Computed values

| crystal | space group | system | method | result |
|---|---|---|---|---|
| BaCa₂Ga₂Zn₂(112̄0) surface | R3̄m | film thickness 9.1 Å | r2SCAN | surface energy σ 0.8 J/m^2 |
| V6AlN | R-3 | - | r2SCAN | atomic volume 13 Å3/atom |